Simulation summary

formula  space group  theory  bare Drude plasma energy [eV]  lowest unscreened intraband plasma energy over electric-field directions [eV]  position of the lowest plasmon resonance [eV]  localised surface plasmon Q factor (−ε1/ε2) for 633 nm light  solar absorptivity of the opaque material [%]  daylight transmittance of a 10 nm film [%]
Y4Pt3Zn  #44  r²SCAN  3.02  2.07  13.07  0.67  39  41